{"formula": "RbNaCu4Cl4I2", "sg": "Pm", "xc": "DFT-r2SCAN", "theoretical smallest direct gap [eV]": 2.399}